First-principles data

Within HSE06, magnesium zinc germanide (Mg₃Zn₅Ge₄) in No. 215 (remark: doubtful: the cell and its end members may not have kept one structure) is found to have an energy of mixing ΔE_mix (reference states: Mg₂Ge and Zn₂Ge, both in space group Fm3̄m) of -7.498 meV per atom.